Calculated properties

When Li2ZrCl6 in R-3 is calculated with rVV10 (remark: without LO-TO splitting), the highest phonon wavenumber at q = 0 (without LO–TO splitting) is 335 1/cm.